| Compound | Symmetry | Case | Method | Result |
|---|---|---|---|---|
| PtSe2 | - | sheet | PBE | ionization potential 5.72 eV |
| cubic Mo2Rh | Fm-3m | at 3 GPa | LDA | density of states within about 0.2 eV of the Fermi level 1.062 states/eV per atom; mean Fermi velocity 3.887 10⁵ m/s; elastic constant C11 283.1 GPa; elastic constant C12 224.3 GPa; elastic constant C44 -34.59 GPa |